Computed values

According to r²SCAN, a regular Si-O bond near the interface of SiO2 on Si(001) (0.5 Å into the Si from interface 1, total charge 0, reaction: Si-O + H2O → Si-OH + H-O) (remark: one path at one site in one model; not checked against measurements) has a forward barrier of 1.50 eV, a reverse barrier of 0.75 eV and a reaction energy (final less initial state) of 0.75 eV. At the RPBE level, a C dangling bond (backed by three Si, a C adatom over a second-layer C) near the interface of SiO2 on the polar faces of 4H-SiC (0.5 Å into the amorphous SiO2 from interface 1, the Si face, (0001), of 4H-SiC against SiO2, total charge 0, reaction: C• + HF → C-F + H) (remark: one path at one site in one model; a route with other bond changes is lower; the released atom ends up bonded, not free; an end point may not be fully relaxed; more than one step, with one saddle converged; the path dips below its start; not checked against measurements) shows a forward barrier of 1.64 eV. According to r²SCAN, a Ga dangling bond (backed by three N) near the interface of SiO2 on GaN(1-100) (0.7 Å into the GaN from interface 2, total charge +1, reaction: Ga-H + H on an anion → bare Ga + H2) (remark: one path at one site in one model; the reactants have a lower arrangement; not checked against measurements) has a forward barrier of 0.03 eV and a reaction energy (final less initial state) of -0.26 eV. According to RPBE, a Si dangling bond (backed by two O and one Si) near the interface of SiO2 on Si0.75Ge0.25(110) strained to Si (1.4 Å into the amorphous SiO2 from interface 1, total charge 0, reaction: Si-F + H2O → Si-OH + HF) (remark: one path at one site in one model; an end point may not be fully relaxed; more than one step, with one saddle converged; the reactants have a lower arrangement; not checked against measurements) has a forward barrier of 0.48 eV. According to HSE06, missing O atom near the interface of a GeO2 film on Ge(001) (2.1 Å into the amorphous GeO2 from interface 1, total charge +1, reaction: Ge-H-Ge → Ge-Ge + H on a nearby anion) (remark: one path at one site in one model; not checked against measurements) has a forward barrier of 1.35 eV.